Calculated properties

CaClI (space group #12), [001] axis strained uniaxially by -3%; SevenNet-l3i5+D3(BJ) (machine-learned potential); lowest optical phonon at the zone centre (negative if imaginary): 37.19 cm⁻¹
chalcopyrite CuBSe2 (space group I-42d), +3% uniaxial strain along [110]; GGA-PBEsol; lowest optical phonon at the zone centre (negative if imaginary): 70.34 cm⁻¹
Al2NP (space group #26), P = 4 GPa; r²SCAN; lowest optical phonon at the zone centre (negative if imaginary): 143.2 cm⁻¹; mean lattice thermal conductivity at 300 K: 67.62 W/(m K); mean lattice thermal conductivity at 300 K with a single isotope of each element: 67.63 W/(m K)
Ta2MgS6 (space group #44); r²SCAN; lowest optical phonon at the zone centre (negative if imaginary): -63.70 cm⁻¹
TaSe2 (space group #166), ε_biax = +3% in the (0001) plane, all other strains zero; HSE06+D3(BJ); lowest optical phonon at the zone centre (negative if imaginary): 152.5 cm⁻¹
AlNiRuNb (space group #119), P = 2 GPa; PET-OMat-S (machine-learned potential); lowest optical phonon at the zone centre (negative if imaginary): 155.0 cm⁻¹
SnInLaSr (space group #216); HSE; lowest optical phonon at the zone centre (negative if imaginary): 93.76 cm⁻¹
Ga4InP4Sb (space group #160), +2.25% [11-20]/[1-100] shear strain; r²SCAN; lowest optical phonon at the zone centre (negative if imaginary): 39.39 cm⁻¹
ordered GaP0.4Sb0.6 (space group #44); r²SCAN; lowest optical phonon at the zone centre (negative if imaginary): 55.02 cm⁻¹; mean lattice thermal conductivity at 300 K: 19.91 W/(m K); mean lattice thermal conductivity at 300 K with a single isotope of each element: 20.50 W/(m K)
K2LiGaF6 (space group Fm-3m); GGA-PBEsol; lowest optical phonon at the zone centre (negative if imaginary): 90.16 cm⁻¹; mean lattice thermal conductivity at 300 K: 1.973 W/(m K); mean lattice thermal conductivity at 300 K with a single isotope of each element: 1.976 W/(m K)
KNa2VO4 (space group I-42m), at 7.5 GPa; LDA+U; lowest optical phonon at the zone centre (negative if imaginary): 148.3 cm⁻¹
InAgSe2 (space group #156); GGA-PBEsol; lowest optical phonon at the zone centre (negative if imaginary): 26.40 cm⁻¹
IrNiCu (space group I4mm); SevenNet-0 (machine-learned potential); lowest optical phonon at the zone centre (negative if imaginary): 120.8 cm⁻¹
CuAgAu2 (space group #65); HSE; lowest optical phonon at the zone centre (negative if imaginary): 43.69 cm⁻¹
Ta6O (space group C2/m); GGA-PBEsol; lowest optical phonon at the zone centre (negative if imaginary): 94.39 cm⁻¹
A15 V3Ir (space group Pm-3n), +3% uniaxial strain along [001], other dimensions held; HSE; lowest optical phonon at the zone centre (negative if imaginary): 139.9 cm⁻¹